Calculated properties

We ran MS0 on ordered In₀.₂₅Al₀.₅Ga₀.₂₅As₀.₅Sb₀.₅ in Pm ((010) in-plane biaxial strain of +1.5%) and found that its cell volume per atom is 28.0 Å^3/atom. We ran r2SCAN+D3(BJ)-ATM on CaBi₂TiO₆ in R3 and found that its m_e* is 1.62 mₑ.